First-principles data

Within r2SCAN+D3(BJ), neutral antisite tantalum on the tungsten sublattice in TaWS2Se2 (P3m1) (24-atom cell) is found to have an average outward relaxation of the first-neighbor shell around the defect of 0.025 Å and a displacement d_max of the most displaced host atom of 0.033 Å.
InGaScAlO6 (R3) was studied in DFT (PBEsol), where its electron band mass equals 0.35 mₑ.